Computed values

clean anatase TiO2(001), etch step *TiF3 + HF(g) → *TiF3-F + H (on 1 OH) (HF splitting its H-F bond; once the site has reacted with 3 HF), A = 1.28 nm² per surface cell / r²SCAN+rVV10 (remark: the surface is metastable, as it has a lower form) / length of the new Ti-F bond in the product 1.89 Å